Relaxed structures from a DFT study of the reaction AlI3* → AlI2* + I* on Al/Rh-terminated RhAl(110) precovered with 3.0 PF3 per nm²

They can include metastable forms and reference structures, such as a clean host or a free molecule. Learned potentials proposed many of the starting structures, and made any amorphous part.

A slab (Al32F9P3Rh32), relaxed in rev-vdW-DF2 with the first 32 atoms held:
76
Lattice="10.3569 0 0 -3.4523 9.7646 0 0 0 25" pbc="T T F"
Rh 0.863 1.221 6
Al 3.452 1.221 6
Rh 6.042 1.221 6
Al 8.631 1.221 6
Al 0 3.662 6
Rh 2.589 3.662 6
Al 5.178 3.662 6
Rh 7.768 3.662 6
Rh -0.863 6.103 6
Al 1.726 6.103 6
Rh 4.315 6.103 6
Al 6.905 6.103 6
Al -1.726 8.544 6
Rh 0.863 8.544 6
Al 3.452 8.544 6
Rh 6.042 8.544 6
Al 0 0 8.114
Rh 2.589 0 8.114
Al 5.178 0 8.114
Rh 7.768 0 8.114
Rh -0.863 2.441 8.114
Al 1.726 2.441 8.114
Rh 4.315 2.441 8.114
Al 6.905 2.441 8.114
Al -1.726 4.882 8.114
Rh 0.863 4.882 8.114
Al 3.452 4.882 8.114
Rh 6.042 4.882 8.114
Rh -2.589 7.324 8.114
Al 0 7.324 8.114
Rh 2.589 7.324 8.114
Al 5.179 7.324 8.114
Rh 0.86 1.216 10.171
Al 3.439 1.203 10.241
Al 8.631 1.22 10.235
Rh 5.999 1.257 10.208
Al -0.005 3.646 10.247
Rh 2.592 3.661 10.243
Al 5.18 3.683 10.246
Rh 7.769 3.664 10.174
Rh -0.818 6.068 10.215
Rh 4.274 6.138 10.215
Al 6.905 6.109 10.233
Al -1.724 8.533 10.233
Rh 0.903 8.511 10.213
Rh 6.04 8.546 10.174
Al 3.464 8.567 10.242
Al 1.726 6.1 10.285
Rh 7.774 0.022 12.228
Rh 9.492 2.434 12.245
Rh 6.033 4.891 12.237
Rh -2.58 7.323 12.235
Rh -0.873 9.738 12.234
Al 5.156 0.022 12.328
Al 1.717 2.365 12.335
Al 6.944 2.458 12.399
Al 3.465 4.912 12.383
Al 8.573 4.901 12.388
Al -0.039 7.315 12.444
Al 5.247 7.337 12.397
Rh 4.308 2.451 12.457
Rh 0.851 4.827 12.473
Rh 2.615 7.378 12.481
Al 6.9 9.745 12.476
P 4.403 2.463 14.634
P 0.515 4.375 14.595
P 2.82 7.751 14.636
F 0.903 2.954 15.196
F -0.942 4.455 15.223
F 3.579 9.036 15.174
F 5.806 2.4 15.367
F 3.82 3.692 15.445
F 3.699 1.319 15.463
F 1.518 7.944 15.511
F 3.566 6.706 15.554
F 1.229 5.23 15.713
